Calculated properties

compound, system, functional, remark, isotropic HFCC for ¹³C [MHz], ¹³C anisotropic hyperfine parameter b (A∥ = a + 2b) [MHz]
3C-silicon carbide, "Fe dopant on a Si site, 3C polytype, charge 0, spin 2, about C3v symmetry, nucleus: C with 3 Si at 1.88 to 1.90 Å and 1 Fe at 1.99 Å, 1.99 Å from the atom with the most spin", r2SCAN on HSE06 geometries, may be spin-contaminated; in a test radical the isotropic part was over 25% off the all-electron value, -7.20, -3.05